First-principles data

r²SCAN run on orthorhombic beryllium silicon nitride [No. 33] finished: energy of formation = -1.40 eV per atom
r²SCAN run on BaThRu4B4 [No. 22] finished: energy of formation = -0.43 eV per atom